First-principles data

Compound & Symmetry & System & Theory & Remark & Result \\
\hline
wurtzite GaN & P63mc & Cu on Ga's site, charge -2, atom: Ga with 4 N at 1.88 to 1.98 Å, 3.2 Å from the defect & r2SCAN meta-GGA & - & ground-state Bader charge of Ga 1.61 e; Ga Bader charge variation ΔQ with respect to the perfect lattice 0.00 e \\
pristine β-Ga$_2$O$_3$(010) & - & surface Ga atom (bonded to 3 O, and to F of the adsorbate; 0.1 Å below the adsorbate-free surface's top heavy atom; Ga-O 1.76 to 1.87 Å, Ga-adsorbate F 1.97 Å) beside reacted HF (split into F (on Ga) and H (on O)), areal coverage of 0.73 per square nanometer & r2SCAN on r2SCAN+rVV10 geometries & the surface is metastable, as it has a lower form; other products may be lower & ground-state Bader charge of Ga 1.91 e; QTAIM charge of Ga in the presence of the core hole, including the hole's charge 2.30 e \\
GaAs & - & point defect Au$_{i}$, charge +1, atom: Ga with 4 As at 2.40 to 2.68 Å and 1 Au at 2.54 Å, 2.5 Å from the defect & r2SCAN meta-GGA & - & ground-state Bader charge of Ga 0.66 e; Ga Bader charge variation ΔQ with respect to the perfect lattice -0.01 e \\
bare Ge(100), with buckled dimers (p(2×2)) & - & Ga atom (bonded to 3 C, and to Ge of the surface) of intact adsorbed GaEt3, coverage 0.78 per nm² & r2SCAN on r2SCAN+rVV10 geometries & at best metastable, as a reacted form is lower & ground-state Bader charge of Ga 1.12 e; QTAIM charge of Ga in the presence of the core hole, including the hole's charge 1.24 e; number of electrons gained by the adsorbate on core-hole formation from Bader analysis, which overestimates the charge transfer 0.48 \\